formula, space group, theory, result
SrSn2Te3, "P-3m1, no. 164", GGA-PBEsol, bulk modulus K 43 GPa
Ga3AlSe3S, P3m1, PET-MAD-S 1.6+D3(BJ) (machine-learned potential), elastic constant C44 10.03 GPa; Poisson's ratio νH in the Hill approximation 0.252